Calculated properties

formula, symmetry, case, functional, remark, result
CoSi2 (cobalt disilicide), Fm-3m, "La diffusing by the vacancy mechanism, at a Si lattice site with a paired Si vacancy, rich limits bounded by the pure elements or by spontaneously forming vacancies, no competing compounds included", RPBE on r2SCAN geometries, the same calculation in r2SCAN missed its lab check; a structure wasn't relaxed in its final electronic state; an upper bound; diffusion in real samples may be far faster, Co-rich activation energy for diffusion via equilibrium vacancies 0.94 eV; Si-rich activation energy for diffusion via equilibrium vacancies 1.56 eV
ZnO (zinc oxide), -, "pair made of a substitutional Ga impurity at the Zn site and a substitutional Cu impurity at the Zn site, charge +1, spin 1/2, about C1 symmetry, nucleus: O with 1 Cu at 1.92 Å and 3 Zn at 1.96 to 2.00 Å, 1.92 Å from the atom with the most spin", r2SCAN on HSE06 geometries, -, quadrupolar coupling constant χ of oxygen-17 -1.22 MHz; ∫(ρ↑ − ρ↓) dV over the atom's Voronoi cell 0.069 electrons
"CHOH adsorbed on Ru(0001) precovered with 2,3-dimethylbutadiene at 1.3 molecules per nm²", -, "1.59 nm² cell, dmbd: 2,3-dimethylbutadiene", rev-vdW-DF2, this method missed its lab check on clean surfaces; an adsorbed state may be short-lived, "ΔE_form with CH4, H2O and H2 gases as the energy reference 1.22 eV"
noncentrosymmetric orthorhombic Pca2₁ polymorph of Hf0.5Zr0.5O2, -, "(101) layer under equibiaxial strain of +3%, one Hf16Zr16O64 special quasi-random cell, domain-wall-free switching through Pbcm with oxygen displaced across the cation layers", r2SCAN meta-GGA, not checked against measurements, energy barrier for polarization reversal 208.7 meV per formula unit; spontaneous polarization P_s (half the switched charge along c) 77.9 μC/cm²
SiH(NMe2)3 adsorbed on bare bixbyite In2O3(111), -, "adsorbed without dissociation, 0.56/nm²", r2SCAN+rVV10, "at best metastable, as a reacted form is lower in r2SCAN+rVV10", shortest N(adsorbate)-In(surface) bond length 2.44 Å; largest adsorption-induced change in Si-N bond length 0.062 Å; largest adsorption-induced change in C-N bond length 0.040 Å
metathesis reaction HfF4 + BCl3 → HfClF3 + BCl2F in the gas phase, -, -, ωB97X-D3(BJ), -, "relative entropy ΔS of the singlet TS in step 2 of 2 at 298 K and 1 bar (separated reactants as zero) -158.6 J/(mol K); ZPE correction to the TS enthalpy relative to the isolated reactants (singlet surface, step 2 of 2) 3.0 kJ/mol"
α-quartz silica, P3_221, "substitutional Tc impurity at the Si site, charge -1, spin 2, about C2 symmetry, nucleus: O with 1 Si at 1.57 Å and 1 Tc at 1.93 Å, 1.93 Å from the atom with the most spin, mean of 2 alike", r2SCAN on HSE06 geometries, in a test radical the isotropic part was over 25% off the all-electron value, ¹⁷O Fermi contact term -10.9 MHz; anisotropic part b of the ¹⁷O hyperfine interaction (A∥ = a_iso + 2b) 2.20 MHz
amorphous In-Zn oxide (In:Zn = 1:5), -, "O atom (bonded to 1 In and 3 Zn at 1.93 to 2.15 Å), defect-free, quenched sample 5", r2SCAN with semicore states, such values missed their lab check; a learned potential made the glass, ¹⁷O quadrupole coupling constant (C_Q) -2.44 MHz
AlOs, Pm-3m, "suspended (110)-oriented film, 0.64 nm in thickness,, number of atomic layers N = 3", r2SCAN meta-GGA, not checked against measurements, formation energy per atom relative to the parent bulk crystal at 0 K 0.694 eV/atom; surface excess energy based on nominal area at 0 K 2.62 J m-2
"cleavage of oxygen from surface-bound CH3C(O)CHC(CH2)O, with CH3CCHC(CH2)O and O both staying adsorbed, on Ni2Al3(10-11) terminated by aluminum", -, -, harmonic transition-state theory on r2SCAN+rVV10//rev-vdW-DF2, the same calculation in rev-vdW-DF2 missed its lab check on barriers, "log10(k_f/s⁻¹) at 200 °C 8.3; log10(k_f/s⁻¹) at 300 °C 9.2; log10(k_f/s⁻¹) at 400 °C 9.9; log10 of the reverse rate constant in s⁻¹ at 300 °C, per site at unit coverages 1.0"
(CH3)2NNH2(ads) → N(CH3)2(ads) + NH2(ads) on Ir(111) at an acac precoverage of 3.1 nm⁻², -, "1.61 nm² cell, acac: acetylacetonate", harmonic transition-state theory on r2SCAN+rVV10//rev-vdW-DF2, "the same calculation in rev-vdW-DF2 missed its lab check on clean surfaces' barriers; the layer has a lower arrangement that the search missed; the layer rearranges into a higher form than its reference, and a lower one may exist; the search may have missed a lower arrangement of the layer; may be too fast, as any rise to the separated fragments isn't counted", log10(k_f/s⁻¹) at 200 °C 10.6; log10(k_f/s⁻¹) at 300 °C 10.6; log10(k_f/s⁻¹) at 400 °C 10.5
monoclinic ZrO2, P21/c, "N on O's site next to Sc on Zr's site, charge -1, spin 1/2, on the O site with 4 Zr at a mean 2.21 Å, about C1 symmetry, nucleus: O with 3 Zr at 2.15 to 2.28 Å and 1 Sc at 2.20 Å, 2.69 Å from the atom with the most spin", r2SCAN on HSE06 geometries, this charge is never the stable one, quadrupolar coupling constant χ of oxygen-17 -1.02 MHz; ∫(ρ↑ − ρ↓) dV over the atom's Voronoi cell 0.039 electrons